crystal; functional; ΔE (vs. R3m phase) [meV atom⁻¹]
3C-carborundum; MACE-MPA-0+D3(BJ) (machine-learned potential); -1.39